crystal  case  functional  remark  result
Si(CH3)2(ads) → SiCH3(ads) + CH3(ads) on Ru(0001)  -  RPBE//rev-vdW-DF2  -  activation barrier from the adsorbed reactant 0.23 eV
dissociation of adsorbed CCCHCCF into CCCHCC* and F* on Al-terminated θ-CuAl2(001)  -  r²SCAN+rVV10//rev-vdW-DF2  the same calculation in rev-vdW-DF2 missed its lab check  activation barrier from the adsorbed reactant 0.50 eV
CH3CHCH2* dissociation to CH2CHCH2* + H* on CH3C/Rh(111) with 4.0 CH3C species/nm²  lateral cell area: 1.01 nm²  r²SCAN+rVV10//rev-vdW-DF2  the same calculation in rev-vdW-DF2 missed its lab check on clean surfaces' barriers; the slab's lower magnetic state isn't used  activation barrier from the adsorbed reactant 0.39 eV; reverse activation barrier from the separately adsorbed products 0.93 eV; energy of the transition state less that on the clean surface, both relative to the gas 0.29 eV
dissociation of adsorbed CH3C(O)CHCHCHCH into adsorbed CH3C(O)CHCCHCH and H on Ir(111)  -  r²SCAN+rVV10//rev-vdW-DF2  the same calculation in rev-vdW-DF2 missed its lab check  activation barrier from the adsorbed reactant 0.37 eV
the reaction SiFN(CH3)2* → N(CH3)2* + SiF* on Ru/Si-terminated CsCl-type RuSi(110)  -  optB88-vdW//rev-vdW-DF2  the same calculation in rev-vdW-DF2 missed its lab check  activation barrier from the adsorbed reactant 1.02 eV
the reaction Al(acac)Cl2* → AlCl2* + acac* on Al/Rh-terminated RhAl(110)  acac: acetylacetonate  RPBE//rev-vdW-DF2  DFT didn't follow the whole path; the reactant is unbound in this method, so this means little  activation barrier from the adsorbed reactant 0.80 eV
dissociation of adsorbed CH3N(CH3)CHCHN(CH3)CH3 into adsorbed CH3N(CH3)CHCN(CH3)CH3 and H on Co(0001)  -  RPBE//rev-vdW-DF2  the reactant is unbound in this method, so this means little  activation barrier from the adsorbed reactant 0.49 eV
the reaction Mo(CO)4* → Mo(CO)3* + CO* on Si-terminated Mo5Si3(110)  -  rev-vdW-DF2  this method missed its lab check  activation barrier from the adsorbed reactant 0.12 eV
reaction SiClOC(CH3)(CHC(CH3)(O))* → acac* + SiCl* on Sc/Si-terminated ScSi(010) (axes c < a < b)  acac: acetylacetonate  RPBE//rev-vdW-DF2  the program warned about an electronic state; the path may rise further; only an estimate, as no saddle converged; further bonds break past the saddle  activation barrier from the adsorbed reactant 0.00 eV
SiCl2I2* ⟶ SiCl2I* + I* at the Ni-terminated (100) facet of δ-phase Ni2Si (lattice constants b < a < c)  -  RPBE//rev-vdW-DF2  the barrier may be too low, as DFT didn't follow the whole path  activation barrier from the adsorbed reactant 0.38 eV; energy of the transition state relative to the gas-phase reactant -0.13 eV
reaction AlH2(EtCp)* → AlH2* + (EtCp)* on Al/Ir-terminated IrAl(110)  -  optB88-vdW//rev-vdW-DF2  the same calculation in rev-vdW-DF2 missed its lab check; a bond is so stretched that an adsorbate may be little more than its pieces; a pose with a barely broken bond is lower; the path may rise further; only an estimate, as no saddle converged  activation barrier from the adsorbed reactant 0.03 eV
reaction Ti(CH3CH(CH3)O)2(NH2)* → Ti(CH3CH(CH3)OH)(CH3CH(CH3)O)(NH)* on N/Ti-terminated TiN(100)  -  optB88-vdW//rev-vdW-DF2  the same calculation in rev-vdW-DF2 missed its lab check  activation barrier from the adsorbed reactant 1.81 eV
Mo(N(CH3)2)4* dissociation to Mo(CH3NCH2)(N(CH3)2)3* + H* on the Mo(110) slab with a pre-existing Si adlayer of 14.3 atoms per nm²  lateral cell area: 1.75 nm²  rev-vdW-DF2  this method missed its lab check on clean surfaces' barriers; includes a transfer of charge that depends on the cell, and is probably overstated  activation barrier from the adsorbed reactant 0.63 eV
Hf(NH2)I2(ad) → Hf(HI)(NH)I(ad) on HfN(100) (Hf/N-terminated)  -  rev-vdW-DF2  this method missed its lab check; the program warned about an electronic state  activation barrier from the adsorbed reactant 2.31 eV
the reaction SiCl2N(C(CH3)(NCH(CH3)2))(CH(CH3)2)* → SiClN(C(CH3)(NCH(CH3)2))(CH(CH3)2)* + Cl* on Ni/Si-terminated NiSi(111)  -  optB88-vdW//rev-vdW-DF2  the same calculation in rev-vdW-DF2 missed its lab check; the barrier may be too low, as DFT didn't follow the whole path  activation barrier from the adsorbed reactant 0.36 eV
surface decomposition of CHCC* to CCC* + H* on the Si termination of TaSi2(10-12)  -  rev-vdW-DF2  this method missed its lab check; the surface itself rearranges  activation barrier from the adsorbed reactant 1.25 eV